Compound  Symmetry  Method  N(E_F) [per eV per atom]
La3RuBr3  I4132  r²SCAN+rVV10  0.60